When a neutral missing oxygen atom (site 1 of 4) in VP$_2$O$_7$ (P1) (40-atom host supercell, chemical potentials taken from the elemental phases) is calculated with r2SCAN, the ΔE$_f$ is 2.7 eV. When a neutral Sc vacancy in Sc2SbTe (R-3m) (28-atom cell, from the pure elements) is calculated with PET-OMAD-S (machine-learned potential), the ΔE$_f$ is 1.8 eV. When In$_3$S$_4$ (P$\bar{1}$) is calculated with rev-vdW-DF2, the near-Fermi-level density of states (DOS, window half-width ≈ 0.4 eV) is 0.204 states/eV per atom. When calcium replacing strontium in Pt$_2$SrSi (P3$_2$12) (1/9 substitution) is calculated with HSE06, the near-Fermi-level density of states (DOS, window half-width ≈ 0.4 eV) is 0.301 states/eV per atom. We ran r2SCAN on a (001)-oriented film of AuY$_5$Te$_4$ (film thickness ~9 Å, plane indexed on the ordered lattice, Gd replacing the outermost Y atoms) and found that its net spin moment is 2.5 μ_B/atom. We ran r2SCAN on a (110) film of Sc2RuIr (about 9 Å thick, with Ag for the outermost Ir) and found that its near-Fermi-level density of states (DOS, window half-width ≈ 0.2 eV) is 0.561 states/eV per atom. When Sr substituting for La in LaAg4Zn (F-43m) (1 in 4) is calculated with HSE06, the substitution energy is 0.4 eV. When a neutral Li vacancy in Cs2Li2ThSe4 (C2/m) (27-atom cell) is calculated with r2SCAN, the mean radial shift ⟨Δr⟩ of the defect's first neighbours (negative if inward) is 0.066 Å and the largest atomic shift in the host crystal is 0.122 Å. We ran r2SCAN on tantalum replacing vanadium in SnWV (I4/mmm) (1/10 substitution) and found that its near-Fermi-level density of states (DOS, window half-width ≈ 0.4 eV) is 0.756 states/eV per atom. We ran BEEF-vdW on a neutral missing barium atom (next to 9 Ba, 1 In and 3 Mg) in InMg$_2$Ba$_6$ (Fmmm) (27-atom host supercell) and found that its near-Fermi-level density of states (DOS, window half-width ≈ 0.4 eV) is 1.147 states/eV per atom. When germanium replacing gallium in NaCl-type GaTe (1/27 substitution) is calculated with PBEsol, the substitution energy is 0.3 eV. We ran HSE06 on NiIn$_7$Se$_8$ (P3m1) (two dopants in close proximity) (remark: doubtful: it includes the strain energy of another functional's geometry) and found that its pairwise interaction energy ΔE$_{int}$ (positive = repulsive) is -2.102 eV. When a neutral missing oxygen atom in BaSbAsO$_6$ (P312) (27-atom host supercell, chemical potentials taken from the elemental phases) is calculated with PBEsol, the ΔE$_f$ is 3.2 eV. We ran r2SCAN+D3(BJ)-ATM on V$_2$OF$_4$ (P$\bar{1}$) and found that its maximum local spin moment is 1.613 Bohr magnetons. We ran r2SCAN on TlLiSSe (I2$_1$2$_1$2$_1$) and found that its calculated largest energy gap near the Fermi level is 1.350 eV and its calculated E$_{LUMO}$ − E$_{HOMO}$ is 1.350 eV. We ran N12 on a neutral Sr vacancy (next to 4 S and 2 Se) in Sr5SSe4 (I4/mmm) (30-atom cell, from the pure elements) (remark: doubtful: it includes the strain energy of another functional's geometry) and found that its ΔE$_f$ is 6.6 eV.